FeLa₄S₁₀Sb₂ in Pbcm
functional: PBE
net magnetization: 0.24 μB/atom